Computed values

one chlorine atom introduced into the amorphous Mo₂C structure, in one cell, at the highest saddle of the easiest endless path, with nearby atoms Mo 2.34, Mo 2.39, Mo 2.39, Mo 2.53, C 2.64, Mo 2.87 Å away, without zero-point energy by DFT-r2SCAN (remark: not checked against measurements; an unconverged hop may be higher; for H in metallic glasses such barriers are mostly above the measured ones; a learned potential made the glass) -> activation energy of permeation (per atom, from Cl2 gas) 4.09 eV